Computed values

Crystal & System & Theory & Remark & Result \\
\hline
single gas-phase pair of neutral Ru and Ag atoms & ΔE = E$_{pair}$ − ΣE_atom, lowest electronic state identified & scalar-relativistic r2SCAN & not checked against measurements & interaction energy (1.4 Å apart) 35.54 eV; interaction energy (1.5 Å apart) 22.99 eV; interaction energy (1.6 Å apart) 14.80 eV; interaction energy (1.8 Å apart) 5.286 eV; interaction energy (2 Å apart) 0.971 eV; interaction energy (2.2 Å apart) -0.830 eV \\
an isolated pair of neutral B and As atoms & lowest electronic state found, relative to the separate atoms & scalar-relativistic ωB97M-V & not checked against measurements & interaction energy (1.4 Å apart) 1.218 eV; interaction energy (1.5 Å apart) -0.694 eV; interaction energy (1.6 Å apart) -1.851 eV \\
single gas-phase pair of neutral C and Fe atoms & ΔE = E$_{pair}$ − ΣE_atom, lowest electronic state identified & scalar-relativistic MP2 & not checked against measurements & interaction energy (0.8 Å apart) 47.09 eV \\
single gas-phase pair of neutral Cu and Mo atoms & ΔE = E$_{pair}$ − ΣE_atom, lowest electronic state identified & scalar-relativistic r2SCAN & not checked against measurements & interaction energy (0.3 Å apart) 7823.1 eV; interaction energy (0.35 Å apart) 5257.5 eV; interaction energy (0.4 Å apart) 3648.7 eV; interaction energy (0.45 Å apart) 2598.3 eV; interaction energy (0.5 Å apart) 1906.7 eV; interaction energy (0.6 Å apart) 1032.4 eV \\
single gas-phase pair of neutral C and K atoms & ΔE = E$_{pair}$ − ΣE_atom, lowest electronic state identified & scalar-relativistic CCSD(T) & not checked against measurements & interaction energy (1.4 Å apart) 5.529 eV; interaction energy (1.5 Å apart) 3.911 eV; interaction energy (1.6 Å apart) 2.702 eV; interaction energy (1.8 Å apart) 0.765 eV; interaction energy (2 Å apart) -0.862 eV; interaction energy (2.2 Å apart) -1.675 eV \\
an isolated pair of neutral Sn and Bi atoms & lowest electronic state found, relative to the separate atoms & scalar-relativistic r2SCAN & not checked against measurements; lacks spin-orbit coupling, which matters here & interaction energy (2 Å apart) 3.068 eV; interaction energy (2.2 Å apart) -0.324 eV; interaction energy (2.4 Å apart) -1.623 eV \\
single gas-phase pair of neutral Al and V atoms & ΔE = E$_{pair}$ − ΣE_atom, lowest electronic state identified & scalar-relativistic Hartree-Fock & not checked against measurements & interaction energy (1 Å apart) 70.32 eV; interaction energy (1.1 Å apart) 46.25 eV; interaction energy (1.2 Å apart) 31.26 eV; interaction energy (1.3 Å apart) 21.47 eV; interaction energy (1.4 Å apart) 15.00 eV; interaction energy (1.5 Å apart) 10.65 eV \\
single gas-phase pair of neutral Y and Sn atoms & ΔE = E$_{pair}$ − ΣE_atom, lowest electronic state identified & scalar-relativistic CCSD(T) & not checked against measurements & interaction energy (0.9 Å apart) 363.6 eV; interaction energy (1 Å apart) 234.4 eV; interaction energy (1.1 Å apart) 156.3 eV; interaction energy (1.2 Å apart) 106.3 eV; interaction energy (1.3 Å apart) 72.97 eV; interaction energy (1.4 Å apart) 50.13 eV \\
single gas-phase pair of neutral Rh and Sb atoms & ΔE = E$_{pair}$ − ΣE_atom, lowest electronic state identified & scalar-relativistic Hartree-Fock & not checked against measurements & interaction energy (0.8 Å apart) 645.4 eV; interaction energy (0.9 Å apart) 407.7 eV; interaction energy (1 Å apart) 264.3 eV; interaction energy (1.1 Å apart) 173.6 eV; interaction energy (1.2 Å apart) 114.4 eV; interaction energy (1.3 Å apart) 74.63 eV \\
an isolated pair of neutral Se and Te atoms & lowest electronic state found, relative to the separate atoms & scalar-relativistic MP2 & not checked against measurements & interaction energy (1.3 Å apart) 58.62 eV; interaction energy (1.4 Å apart) 38.28 eV; interaction energy (1.5 Å apart) 24.22 eV; interaction energy (1.6 Å apart) 14.52 eV; interaction energy (1.8 Å apart) 3.438 eV; interaction energy (2 Å apart) -1.315 eV \\
an isolated pair of neutral Ne and Hf atoms & lowest electronic state found, relative to the separate atoms & scalar-relativistic r2SCAN & not checked against measurements; lacks spin-orbit coupling, which matters here & interaction energy (2.4 Å apart) 0.378 eV; interaction energy (2.6 Å apart) 0.231 eV; interaction energy (2.8 Å apart) 0.151 eV; interaction energy (3 Å apart) 0.099 eV; interaction energy (3.25 Å apart) 0.051 eV \\
single gas-phase pair of neutral Na and Cl atoms & ΔE = E$_{pair}$ − ΣE_atom, lowest electronic state identified & scalar-relativistic ωB97M-V & not checked against measurements & interaction energy (0.125 Å apart) 9579.2 eV; interaction energy (0.15 Å apart) 7049.9 eV; interaction energy (0.2 Å apart) 4132.6 eV; interaction energy (0.25 Å apart) 2596.7 eV; interaction energy (0.3 Å apart) 1733.7 eV; interaction energy (0.35 Å apart) 1223.2 eV \\
single gas-phase pair of neutral Cd and I atoms & ΔE = E$_{pair}$ − ΣE_atom, lowest electronic state identified & scalar-relativistic r2SCAN & not checked against measurements & interaction energy (2.4 Å apart) -1.072 eV; interaction energy (2.6 Å apart) -1.446 eV \\
single gas-phase pair of neutral Kr and Ru atoms & ΔE = E$_{pair}$ − ΣE_atom, lowest electronic state identified & scalar-relativistic LDA & not checked against measurements & interaction energy (2.4 Å apart) -0.030 eV; interaction energy (2.6 Å apart) -0.044 eV; interaction energy (2.8 Å apart) -0.133 eV; interaction energy (3 Å apart) -0.149 eV; interaction energy (3.25 Å apart) -0.133 eV \\
single gas-phase pair of neutral Ar and Rb atoms & ΔE = E$_{pair}$ − ΣE_atom, lowest electronic state identified & scalar-relativistic LDA & not checked against measurements & interaction energy (1.1 Å apart) 93.84 eV; interaction energy (1.2 Å apart) 66.26 eV; interaction energy (1.3 Å apart) 47.77 eV; interaction energy (1.4 Å apart) 35.03 eV; interaction energy (1.5 Å apart) 25.48 eV; interaction energy (1.6 Å apart) 18.50 eV \\
single gas-phase pair of neutral Al and Rb atoms & ΔE = E$_{pair}$ − ΣE_atom, lowest electronic state identified & scalar-relativistic MP2 & not checked against measurements & interaction energy (0.6 Å apart) 575.4 eV; interaction energy (0.7 Å apart) 342.9 eV; interaction energy (0.8 Å apart) 219.9 eV; interaction energy (0.9 Å apart) 149.7 eV; interaction energy (1 Å apart) 104.9 eV; interaction energy (1.1 Å apart) 73.87 eV \\
single gas-phase pair of neutral Be and Lu atoms & ΔE = E$_{pair}$ − ΣE_atom, lowest electronic state identified & scalar-relativistic PBE0 & not checked against measurements & interaction energy (0.15 Å apart) 8511.2 eV; interaction energy (0.2 Å apart) 4701.8 eV; interaction energy (0.25 Å apart) 2841.1 eV; interaction energy (0.3 Å apart) 1844.6 eV; interaction energy (0.35 Å apart) 1255.0 eV; interaction energy (0.4 Å apart) 877.4 eV \\
an isolated pair of neutral Sr and Re atoms & lowest electronic state found, relative to the separate atoms & scalar-relativistic r2SCAN & not checked against measurements & interaction energy (0.35 Å apart) 9645.2 eV; interaction energy (0.4 Å apart) 6627.4 eV; interaction energy (0.45 Å apart) 4666.3 eV; interaction energy (0.5 Å apart) 3311.3 eV; interaction energy (0.6 Å apart) 1741.0 eV; interaction energy (0.7 Å apart) 993.3 eV \\
an isolated pair of neutral Sc and Pt atoms & lowest electronic state found, relative to the separate atoms & scalar-relativistic r2SCAN & not checked against measurements; lacks spin-orbit coupling, which matters here & interaction energy (1.6 Å apart) 1.954 eV; interaction energy (1.8 Å apart) -3.410 eV; interaction energy (2 Å apart) -5.174 eV \\
single gas-phase pair of neutral Pt and Au atoms & ΔE = E$_{pair}$ − ΣE_atom, lowest electronic state identified & scalar-relativistic PBE0 & not checked against measurements; lacks spin-orbit coupling, which matters here & interaction energy (2 Å apart) 0.845 eV; interaction energy (2.2 Å apart) -1.533 eV; interaction energy (2.4 Å apart) -2.205 eV \\
an isolated pair of neutral Ar and Mn atoms & lowest electronic state found, relative to the separate atoms & scalar-relativistic LDA & not checked against measurements & interaction energy (1.1 Å apart) 45.79 eV; interaction energy (1.2 Å apart) 30.56 eV; interaction energy (1.3 Å apart) 20.48 eV; interaction energy (1.4 Å apart) 13.64 eV; interaction energy (1.5 Å apart) 9.105 eV; interaction energy (1.6 Å apart) 6.173 eV \\
an isolated pair of neutral La and Ir atoms & lowest electronic state found, relative to the separate atoms & scalar-relativistic ωB97M-V & not checked against measurements; lacks spin-orbit coupling, which matters here & interaction energy (1.8 Å apart) -1.366 eV; interaction energy (2 Å apart) -5.229 eV \\
single gas-phase pair of neutral Al and Xe atoms & ΔE = E$_{pair}$ − ΣE_atom, lowest electronic state identified & scalar-relativistic ωB97M-V & not checked against measurements & interaction energy (3.25 Å apart) 0.023 eV; interaction energy (3.5 Å apart) -0.027 eV \\
single gas-phase pair of neutral Ge and Xe atoms & ΔE = E$_{pair}$ − ΣE_atom, lowest electronic state identified & scalar-relativistic PBE0 & not checked against measurements & interaction energy (0.3 Å apart) 10207.3 eV; interaction energy (0.35 Å apart) 6914.7 eV; interaction energy (0.4 Å apart) 4851.5 eV; interaction energy (0.45 Å apart) 3412.7 eV; interaction energy (0.5 Å apart) 2467.1 eV; interaction energy (0.6 Å apart) 1393.8 eV \\